crystal & space group & case & theory & remark & electron work function [eV] & experiment \\
\hline
Ru$_2$O$_5$ & C2/m & (001) slab, 9.7 Å film & DFT-PBEsol & - & 6.37 & - \\
NbMo$_2$Al$_8$ & - & thin (100)-oriented layer, about 14 Å thick (on the ordered crystal's own axes) & rev-vdW-DF2 & - & 4.19 & - \\
FeCo4Ni7 & P-1 & (001) surface, 18.0 Å film & HSE03 & - & 4.41 & - \\
MnFe$_2$PdNi$_2$ & - & thin (110)-oriented layer, about 7 Å thick (on the ordered crystal's own axes), with Pt for the outermost Mn & DFT (r2SCAN) & - & 4.71 & - \\
Nb$_5$Te & Cmmm & (010) slab, 20.6 Å film & DFT (r2SCAN) & - & 4.86 & - \\
Al$_4$HfZr$_2$C$_6$ & R-3m & (0001) slab, 16.3 Å film & DFT (r2SCAN) & doubtful & 4.28 & - \\
GaAl$_2$B$_2$As$_5$ & R3m & (11-20) slab, 5.6 Å film & rev-vdW-DF2 & - & 5.02 & - \\
Sc$_3$C & R-3m & (11-20) slab, 6.5 Å film & DFT (r2SCAN) & - & 2.99 & - \\
Sr$_3$Au$_2$Sn$_2$ & C2/m & (001) slab, 7.6 Å film & r2SCAN+D3(BJ)-ATM & - & 3.22 & - \\
La$_3$AgAl$_3$Ge$_2$ & P-62m & (10-10) slab, 12.6 Å film & DFT (r2SCAN) & - & 2.36 & - \\
Ti$_2$TaNb$_8$ & C2/m & (100) slab, 11.6 Å film & DFT (r2SCAN) & - & 3.47 & - \\
SrRuRhP$_2$ & I-4m2 & (100) slab, 3.9 Å film & HSE03 & - & 4.47 & - \\
RhCo & P4mm & (110) surface, 7.4 Å film & DFT (r2SCAN) & doubtful & 4.66 & - \\
Hf4ZrS4Se6 & - & Sb substituting for Se (site 4 of 6) in a sheet, 8.33% Sb & hybrid DFT (HSE06) & doubtful & 5.75 & - \\
Ti3FeIr2 & P4/mmm & (110) surface, 6.2 Å film & r2SCAN+rVV10 & - & 4.35 & - \\
SrNi$_4$In$_2$ & I4/mcm & (100) slab, 7.8 Å film & vdW-DF-cx & - & 3.91 & - \\
Mg2Au4CuSn & R-3m & (10-10) surface, 5.3 Å film & DFT-PBEsol & - & 4.53 & - \\
CaCuIn & P-62m & (10-10) slab, 6.4 Å film & hybrid DFT (HSE06) & - & 2.74 & - \\
Ti3GaO & Cmcm & (110) surface, 11.8 Å film & SG4 & - & 3.43 & - \\
Zr$_3$Ir$_2$PdAl$_3$ & P-62m & (10-10) slab, 12.3 Å film & DFT (r2SCAN) & - & 3.97 & - \\
V4ZnAlC2 & P-6m2 & (11-20) surface, 5.8 Å film & DFT (r2SCAN) & - & 3.67 & - \\
VB$_3$ & C2/m & (001) slab, 16.5 Å film & DFT (r2SCAN) & - & 4.38 & - \\
TaNbVW & F-43m & (110) slab, 11.2 Å film & r2SCAN+SOC & - & 4.74 & - \\
Nb4W2Mo3 & P-3m1 & (11-20) surface, 4.5 Å film & DFT (r2SCAN) & - & 4.44 & - \\
La2PtCuGe4 & Amm2 & (010) surface, 6.5 Å film & hybrid DFT (HSE06) & - & 3.95 & - \\
GaSb (gallium antimonide) & I-4m2 & (100) slab, 5.5 Å film & vdW-DF3-opt2 & - & 4.67 & GaSb (F-43m): work function 4 eV (single crystal, (100) face, p-type) \\
Mg$_3$Zn$_2$In & P4/mmm & (110) slab, 9.2 Å film & PBEsol+D3 & - & 3.81 & - \\
CaNiIn2 & - & (001) film, about 8 Å thick, with Sn for the outermost In & vdW-DF3-opt2 & - & 4.36 & - \\
Hf3Ti2C5 & Immm & (010) surface, 4.5 Å film & DFT-PBEsol & - & 3.38 & - \\
Ir2In3 & P-3m1 & (0001) surface, 11.0 Å film & HISS & - & 4.47 & - \\
MnCo$_5$ & P4/mmm & (101) slab, 4.7 Å film & hybrid DFT (HSE06) & - & 4.23 & - \\
Ir$_2$O$_2$F$_3$ & C2/c & (110) slab, 8.7 Å film & DFT-PBEsol & - & 5.59 & - \\